Compound & Symmetry & Theory & Result \\
\hline
C10H7ClN4 & P-1 & r²SCAN+rVV10 & Cl 3p orbital occupancy per atom 5.1; normalized first moment of the occupied Cl 3p projected density of states about the VBM -2.42 eV \\
CeCo5P3 & Pnma & r²SCAN & P 3p orbital occupancy per atom 3.6; normalized first moment of the occupied P 3p projected density of states about the VBM -5.29 eV \\